Q: What does RPBE//rev-vdW-DF2 give for CCH₂CHC* + O* -> CCHCHC* + OH* on Ru (0001) (remark: not checked against measurements)?
A: The energy change of the surface reaction, each species adsorbed on its own is 0.38 eV.

Q: What does optB88-vdW//r²SCAN+rVV10 give for the reaction Mo(PhEt)2 → C16H19Mo* + H* (by C-H scission; Mo(PhEt)2 = bis(ethylbenzene)molybdenum) at a full inhibitor layer of butanethiol (bound by BuSH → C4H9S* + ½ H2; 5.9 per nm²), less one molecule per cell, on bare Mo(110) (1.54 nm² cell) (remark: not checked against measurements; a structure isn't fully relaxed)?
A: The ΔE_rxn (separated reactants → adsorbed products) is 0.35 eV.

Task: estimate the rev-vdW-DF2//r²SCAN+rVV10 result for the reaction OH* + aniline → NHPh* + H2O on methylated a-SiO₂ representing SiOCH, with surface densities of 2.8 nm⁻² for Si-CH₃ and 1.4 nm⁻² for OH (1.45 nm² cell) (remark: not checked against measurements; one patch of a glass that a learned potential made; the slab may have a lower form).
Answer: ΔE_rxn (separated reactants → adsorbed products) -0.17 eV, ΔE_rxn (separated reactants → separated products) 0.23 eV and byproduct desorption energy, E_des 0.40 eV